Calculations on Ba2Pt3 in P-3m1 with HISS yield a theoretical energy gap of 0.00 eV.

Calculations on Nb3TeSe8 in C2/m with rVV10 yield an average volume per atom of 24.3 Å^3/atom.

With AM05, we obtain for Ti3S3Se2Te in R3 (+3.6% uniaxial strain along [0001]) a N(E) within ~0.2 eV of EF of 0.351 states/eV per atom.

With hybrid DFT (HSE06), we obtain for GaAlB3N5 in R3m a formation energy from the elements of -0.78 eV per atom.

Calculations on MnCoPtNi in Pmmm with DFT (LDA) yield a N(E) within ~0.2 eV of EF of 1.442 states/eV per atom, a mean Fermi speed of 2.362 10⁵ m/s, a spin polarisation near the Fermi level of -2.25 % and a maximum local spin moment of 3.176 Bohr magnetons.

Calculations on Cd3Mn3S2Se4 in P-3m1 with DFT (PBEsol) (remark: not the ground state) yield a crystal density of 6.274 g/cm3, a ⟨dNN⟩ of 2.649 Å, a cell length a of 3.792 Å, a unit-cell edge length c of 18.75 Å and an average distance from the Mn site to its 6 nearest neighbors of 2.645 Å.

With DFT (r2SCAN), we obtain for Mo2RhCo in Pmmm (+2.4% uniaxial strain along [001]) a N(E) within ~0.2 eV of EF of 0.589 states/eV per atom, a mean Fermi speed of 4.892 10⁵ m/s, a strain energy Es of 10.28 meV/atom and a σ (uniaxial, tension positive) of 9.606 GPa.

Calculations on Cs2ThPbSeS3 in Pm with hybrid DFT (HSE06) yield a theoretical energy gap of 2.43 eV.